DFT results

Ge2 N8 Si3 Sn1 (space group No. 6) was studied in PBE, where its static dielectric constant equals 10.3.
Mg3ZnF8 (space group Pmmm) was studied in PBEsol, where its static dielectric constant equals 5.9.
Within PBE, Ca1 O6 V2 (space group No. 12) (at 3 GPa) is found to have a static dielectric constant of 12.9. Experimentally, Ca1 O6 V2 (monoclinic, C2/m) at ambient pressure has a static permittivity of 10.2 (ceramic, microwave frequency, 95.5% dense).
RuSe2 (space group Pnnm) (-1.6% uniaxial strain along [010]) was studied in PBEsol (remark: doubtful), where its static dielectric constant equals 25.7.
Pb1 S1 Se1 Zn1 (space group No. 160) was studied in PBEsol, where its static dielectric constant equals 11.6.
zincblende MgTe was studied in PBEsol, where its static dielectric constant equals 7.9. In experiments on MgTe (β, wurtzite, P63mc), the static permittivity is 6.1.
α-PbF2 (space group Pnma) was studied in PBEsol, where its static dielectric constant equals 36.6. Measurements on PbF2 (phase not stated) find a static permittivity of 26.3 (298 K).
S2 Si1 (space group No. 14) was studied in PBE+D3(BJ), where its static dielectric constant equals 6.2.